formula; symmetry; system; theory; remark; distance between the Ru-Si neighbours that the load stretches most (at 25% tensile strain) [Å]; distance between the Ru-Si neighbours that the load stretches most (at 27.5% tensile strain) [Å]; distance between the Ru-Si neighbours that the load stretches most (at 30% tensile strain) [Å]; distance between the Ru-Si neighbours that the load stretches most (at 32.5% tensile strain) [Å]
RuSi; Pm-3m; under a constant hydrostatic pressure of 4 GPa, in tension along [111], other stresses relaxed, stress and strain counted from the hydrostatic state; DFT-r2SCAN; past the first instability in r2SCAN; 3.139; 3.202; 3.265; 3.327